Calculated properties

formula  symmetry  functional  remark  result
La<sub>3</sub>InS<sub>6</sub>  R3  SevenNet-0 (machine-learned potential)  -  arithmetic mean of the Voigt and Reuss shear moduli 15.00 GPa; Hill-averaged Young's modulus 41.47 GPa; single-crystal elastic constant C11 90.76 GPa; single-crystal elastic constant C12 60.42 GPa; single-crystal elastic constant C13 46.21 GPa; single-crystal elastic constant C33 61.72 GPa
SrMgZn<sub>3</sub>  I-4m2  PET-MAD-S 1.6 (machine-learned potential)  -  arithmetic mean of the Voigt and Reuss shear moduli 14.56 GPa; Hill-averaged Young's modulus 39.16 GPa; single-crystal elastic constant C11 47.32 GPa; single-crystal elastic constant C12 38.46 GPa; single-crystal elastic constant C13 38.16 GPa; single-crystal elastic constant C33 55.34 GPa
TiNb<sub>5</sub>  C2/m  PET-MAD-S 1.6 (machine-learned potential)  -  arithmetic mean of the Voigt and Reuss shear moduli 18.27 GPa; Hill-averaged Young's modulus 52.13 GPa; Poisson's ratio (Hill) 0.427; polycrystalline longitudinal sound velocity 4.269 km s⁻¹; v<sub>t</sub> (polycrystal) 1.524 km s⁻¹; θ<sub>D</sub>^el 196.6 K
Mg4NiCu  I422  PET-OMat-S (machine-learned potential)  -  arithmetic mean of the Voigt and Reuss shear moduli 25.99 GPa; Hill-averaged Young's modulus 67.72 GPa; single-crystal elastic constant C11 80.35 GPa; single-crystal elastic constant C12 58.52 GPa; single-crystal elastic constant C13 34.51 GPa; single-crystal elastic constant C33 99.07 GPa
Ti<sub>2</sub>VMo<sub>2</sub>  R-3m  PET-MAD-S 1.6 (machine-learned potential)  -  arithmetic mean of the Voigt and Reuss shear moduli 31.55 GPa; Hill-averaged Young's modulus 88.49 GPa; single-crystal elastic constant C11 189.6 GPa; single-crystal elastic constant C12 137.1 GPa; single-crystal elastic constant C13 122.9 GPa; single-crystal elastic constant C33 213.8 GPa
HfCu<sub>6</sub>Ga  P4/mmm  PET-OMat-S (machine-learned potential)  -  arithmetic mean of the Voigt and Reuss shear moduli 40.34 GPa; Hill-averaged Young's modulus 109.3 GPa; single-crystal elastic constant C11 163.6 GPa; single-crystal elastic constant C12 91.27 GPa; single-crystal elastic constant C13 117.8 GPa; single-crystal elastic constant C33 149.5 GPa
RuNi3Al4  P4/mmm  MACE-MPA-0 (machine-learned potential)  -  arithmetic mean of the Voigt and Reuss shear moduli 85.94 GPa; Hill-averaged Young's modulus 221.4 GPa; single-crystal elastic constant C11 253.4 GPa; single-crystal elastic constant C12 139.6 GPa; single-crystal elastic constant C13 129.1 GPa; single-crystal elastic constant C33 264.9 GPa
TaV<sub>3</sub>C<sub>4</sub>  Pm-3m  PET-MAD-S 1.6 (machine-learned potential)  -  arithmetic mean of the Voigt and Reuss shear moduli 149.2 GPa; Hill-averaged Young's modulus 373.0 GPa; highest Γ-point phonon frequency of the simulation cell 690.2 cm-1; alloy formation enthalpy from the Fm-3m parent compounds TaC and VC 25.61 meV atom⁻¹; Poisson's ratio (Hill) 0.250; polycrystalline longitudinal sound velocity 7.373 km s⁻¹
Fe<sub>2</sub>Pd<sub>3</sub>Ni  C2/m  EAM (force field)  -  arithmetic mean of the Voigt and Reuss shear moduli 51.29 GPa; Hill-averaged Young's modulus 140.0 GPa; Poisson's ratio (Hill) 0.365; polycrystalline longitudinal sound velocity 4.860 km s⁻¹; v<sub>t</sub> (polycrystal) 2.242 km s⁻¹; θ<sub>D</sub>^el 317.6 K
vacancy-ordered double perovskite cesium tellurium iodide  -  GGA-PBEsol  -  arithmetic mean of the Voigt and Reuss shear moduli 6.00 GPa; Hill-averaged Young's modulus 15.37 GPa; single-crystal elastic constant C11 17.31 GPa; single-crystal elastic constant C12 8.95 GPa; single-crystal elastic constant C44 7.64 GPa
TiAs<sub>2</sub>O<sub>6</sub>ClF  P3  SevenNet-l3i5+D3(BJ) (machine-learned potential)  -  arithmetic mean of the Voigt and Reuss shear moduli 15.76 GPa; Hill-averaged Young's modulus 35.36 GPa; highest Γ-point phonon frequency of the simulation cell 901.4 cm-1; Poisson's ratio (Hill) 0.122
Mn<sub>3</sub>BiI<sub>3</sub>  Pm  PET-OMat-S (machine-learned potential)  not the ground state  arithmetic mean of the Voigt and Reuss shear moduli 4.45 GPa; Hill-averaged Young's modulus 12.07 GPa; Poisson's ratio (Hill) 0.357; polycrystalline longitudinal sound velocity 2.087 km s⁻¹; v<sub>t</sub> (polycrystal) 0.986 km s⁻¹; θ<sub>D</sub>^el 97.29 K
Cs<sub>2</sub>BaCa<sub>2</sub>Se<sub>4</sub>  C2/m  GGA-PBEsol  -  arithmetic mean of the Voigt and Reuss shear moduli 8.55 GPa; Hill-averaged Young's modulus 21.88 GPa; highest Γ-point phonon frequency of the simulation cell 258.0 cm-1; Poisson's ratio (Hill) 0.279; polycrystalline longitudinal sound velocity 2.670 km s⁻¹; v<sub>t</sub> (polycrystal) 1.478 km s⁻¹
NaSr<sub>2</sub>NSe  P4/mmm  GGA-PBEsol  -  arithmetic mean of the Voigt and Reuss shear moduli 34.49 GPa; Hill-averaged Young's modulus 83.26 GPa; single-crystal elastic constant C11 111.3 GPa; single-crystal elastic constant C12 23.90 GPa; single-crystal elastic constant C13 15.98 GPa; single-crystal elastic constant C33 94.47 GPa
Mo2PdIr5  Amm2  PET-OMAD-S (machine-learned potential)  -  arithmetic mean of the Voigt and Reuss shear moduli 154.4 GPa; Hill-averaged Young's modulus 401.9 GPa; highest Γ-point phonon frequency of the simulation cell 249.1 cm-1; alloy formation enthalpy from the P63/mmc parent compounds MoIr<sub>3</sub> and MoPd<sub>3</sub> 35.62 meV atom⁻¹; Poisson's ratio (Hill) 0.301; polycrystalline longitudinal sound velocity 5.438 km s⁻¹
scandium(III) selenide (Sc<sub>2</sub>Se<sub>3</sub>)  R-3  PET-OMat-S (machine-learned potential)  -  arithmetic mean of the Voigt and Reuss shear moduli 29.92 GPa; Hill-averaged Young's modulus 74.21 GPa; single-crystal elastic constant C11 88.40 GPa; single-crystal elastic constant C12 25.97 GPa; single-crystal elastic constant C13 29.06 GPa; single-crystal elastic constant C33 83.63 GPa
trigonal InGaAl₄Sb₆  P3m1, trigonal  GGA-PBEsol  -  arithmetic mean of the Voigt and Reuss shear moduli 27.00 GPa; Hill-averaged Young's modulus 68.90 GPa; single-crystal elastic constant C11 90.96 GPa; single-crystal elastic constant C12 35.18 GPa; single-crystal elastic constant C13 25.43 GPa; single-crystal elastic constant C33 107.4 GPa
TlK<sub>2</sub>InCl<sub>4</sub>  P2/m  GGA-PBEsol  -  arithmetic mean of the Voigt and Reuss shear moduli 8.28 GPa; Hill-averaged Young's modulus 21.93 GPa; Poisson's ratio (Hill) 0.324; polycrystalline longitudinal sound velocity 2.967 km s⁻¹; v<sub>t</sub> (polycrystal) 1.515 km s⁻¹
Ta<sub>2</sub>ZnAl  Amm2  PET-MAD-S 1.6 (machine-learned potential)  -  arithmetic mean of the Voigt and Reuss shear moduli 55.58 GPa; Hill-averaged Young's modulus 149.2 GPa; Poisson's ratio (Hill) 0.342; polycrystalline longitudinal sound velocity 4.448 km s⁻¹; v<sub>t</sub> (polycrystal) 2.178 km s⁻¹; θ<sub>D</sub>^el 288.5 K
Al<sub>7</sub>P<sub>4</sub>As<sub>3</sub>  R3m  PET-OMAD-S (machine-learned potential)  -  arithmetic mean of the Voigt and Reuss shear moduli 38.99 GPa; Hill-averaged Young's modulus 100.1 GPa; single-crystal elastic constant C11 138.2 GPa; single-crystal elastic constant C12 52.35 GPa; single-crystal elastic constant C13 42.03 GPa; single-crystal elastic constant C33 144.4 GPa
NbPd  P4/nmm  PET-OMat-S (machine-learned potential)  -  arithmetic mean of the Voigt and Reuss shear moduli 43.62 GPa; Hill-averaged Young's modulus 121.1 GPa; single-crystal elastic constant C11 212.6 GPa; single-crystal elastic constant C12 201.6 GPa; single-crystal elastic constant C13 136.9 GPa; single-crystal elastic constant C33 247.1 GPa
Cd<sub>4</sub>ZnS<sub>4</sub>Se  R3m  PET-OMat-S (machine-learned potential)  -  arithmetic mean of the Voigt and Reuss shear moduli 19.09 GPa; Hill-averaged Young's modulus 51.19 GPa; single-crystal elastic constant C11 84.00 GPa; single-crystal elastic constant C12 40.16 GPa; single-crystal elastic constant C13 35.37 GPa; single-crystal elastic constant C33 91.73 GPa
KC2O2  C2/m  GGA-PBEsol  -  arithmetic mean of the Voigt and Reuss shear moduli 5.35 GPa; Hill-averaged Young's modulus 14.44 GPa; Poisson's ratio (Hill) 0.350; polycrystalline longitudinal sound velocity 3.441 km s⁻¹; v<sub>t</sub> (polycrystal) 1.653 km s⁻¹
Ba3Y4O9  R-3  MACE-MPA-0+D3(BJ) (machine-learned potential)  -  arithmetic mean of the Voigt and Reuss shear moduli 47.72 GPa; Hill-averaged Young's modulus 124.5 GPa; single-crystal elastic constant C11 183.7 GPa; single-crystal elastic constant C12 83.18 GPa; single-crystal elastic constant C13 57.01 GPa; single-crystal elastic constant C33 195.6 GPa